Computed values

film of fcc Al(111) on orthorhombic BaI2(001) by r2SCAN+rVV10 → shortest distance across 3.07 Å, interface dipole 0.388 eV
film of tetragonal TiAl3(001) on spinel ZnRh2O4(100) by r2SCAN+rVV10 → shortest distance across 1.81 Å, interface dipole -0.690 eV
film of fcc Al(111) on cubic BeS(100), lattice match 2 by r2SCAN+rVV10 → shortest distance across 2.46 Å, interface dipole -0.425 eV
film of trigonal Sc2C(10-10) on hexagonal AlN(11-20), lattice match 2 by r2SCAN+rVV10 → shortest distance across 2.12 Å, interface dipole -0.681 eV